PBEsol gives the (110) surface of ScZrN2 in P4/mmm (11.3 Å film) a work function φ of 2.29 eV. HSE06 gives the (100) surface of CsAlH2 in Cmcm (14.8 Å film) a theoretical bandgap energy of 0.55 eV. LDA gives Ag_In (site 2 of 3) in orthorhombic MgLa2Zn3In4 in C222 (1-in-12 replacement) (remark: doubtful: it includes the strain energy of another functional's geometry) a substitution energy E_sub of 0.30 eV. rev-vdW-DF2 gives the tetragonal Ti4Ru5Ge (101) surface in P4/mmm (thickness t = 9.0 Å) (remark: doubtful: it includes the strain energy of another functional's geometry) a surface energy per unit area of 3.00 J/m^2. PET-OMat-S (machine-learned potential) gives Co_Ni⁰ in rhombohedral Co2PtNiAl4 in R-3m (32 atoms per supercell, pure elements as reference) an E_f of 0.00 eV. PET-OMat-S (machine-learned potential) gives monoclinic Sr2Ni4SiGe in P21/m a θ_D from elastic constants of 271.1 K. rev-vdW-DF2 gives a sheet of SnP2O6F2 in P-3 (2 layers) an ionization energy of 8.88 eV. GAM predicts that orthorhombic Fe3CoPtNi3 in Pmm2 has a N(E) within ~0.4 eV of E_F of 0.833 states/eV per atom, a spin polarization near E_F of -67.82 % and a highest spin magnetic moment among all atomic sites of 3.103 μ_B. HSE06 gives Co_Pt in cubic Laves phase EuPt2 (1-in-16 replacement) a N(E) within ~0.4 eV of E_F of 0.451 states/eV per atom, a spin polarization near E_F of 18.50 % and a highest spin magnetic moment among all atomic sites of 7.019 μ_B. PBEsol predicts that the rhombohedral Cd3Hg2S2Te3 (11-20) surface in R3m (thickness t = 8.8 Å) has an electron affinity (EA) of 4.27 eV. LDA predicts that a 2D slab of monoclinic SnGeSSe in P21/m (2 layers thick) has an ionization energy of 5.05 eV. optB88-vdW predicts that Ta_Zr (next to 1 B and 5 N) in tetragonal Zr5BN4 in I4/m (1-in-15 replacement) has a N(E) within ~0.4 eV of E_F of 0.300 states/eV per atom.